Computed values

When NaMgSbO4 (No. 122) is calculated with hybrid DFT (HSE06), the calculated min. direct gap is 4.02 eV.

We ran hybrid DFT (HSE06) on Na3Er4CuPd24O32 (No. 44) (remark: 4f moments left out) and found that its net magnetization is 0.0 μB/atom.

We ran an optimally tuned hybrid (PBE-based, with a spin-orbit correction) on CsLu2CuTeSe3 (No. 63) and found that its calculated energy difference ΔE_g between the smallest direct and fundamental band gaps using the optimally tuned (OT) hybrid is 0.46 eV.

We ran DFT (r2SCAN) on Ba2SrMgTa2O9 (No. 156) and found that its bulk modulus B_0 is 149 GPa.

We ran r²SCAN+rVV10 on HgAl2GeAs4 (No. 31) and found that its net magnetization is 0.0 μB/atom.

We ran DFT (r2SCAN) on Fe4Co5(301) (No. 139) and found that its work function is 4.9 eV.

When Hf4Zr16O37S (No. 1) (compare: mixture) is calculated with DFT-PBEsol, the volume V from the PBE functional revised for solids (PBEsol) is 12.21 Å3/atom and the formation energy calculated with the PBEsol functional is -3.352 eV/atom.

We ran r²SCAN+rVV10 on AgAu2TaTe4(10-10) (No. 156) (remark: perhaps lowered by a distortion) and found that its surface energy σ is 0.3 J m-2.

We ran HSEsol on Cs16Ag7Bi8IrBr48 (No. 87) and found that its calculated E_g is 0.8 eV.

When Ta20C16N4H (No. 1) (no spin) is calculated with DFT (r2SCAN), the ρ is 14.33 g/cc, the cohesive energy (E_coh) is 8.08 eV/atom and the density of states at the Fermi level is 0.317 per eV per atom.

We ran hybrid DFT (HSE06) on AuPO4 (P4/n) and found that its calculated min. direct gap is 3.54 eV.

When Fe3Ga2 (R-3m) is calculated with DFT (r2SCAN), the net magnetization is 1.3 μB/atom.

We ran r²SCAN+rVV10 on RbZr6Cl7 (P3) and found that its bulk modulus B_0 is 28 GPa.

We ran DFT (r2SCAN) on Th3MnSi5 (Fdd2) and found that its ρ is 7.99 g/cc, its E_hull (compound itself excluded from the hull) is 34 meV atom⁻¹, its cohesive energy (E_coh) is 5.57 eV/atom and its density of states at the Fermi level is 0.60 per eV per atom.

We ran DFT (r2SCAN) on Ti17Ru31Ge16 (No. 217) and found that its highest magnetic moment on any atom is 1.16 Bohr magnetons, its saturation magnetization is 0.00 T, its absolute spin polarisation at the Fermi level is 0.00 % and its E(lowest non-FM order) − E(FM) is -14 meV per magnetic atom.

When Ga2Si2O7 (No. 14) is calculated with DFT (r2SCAN), the calculated E_g is 4.6 eV.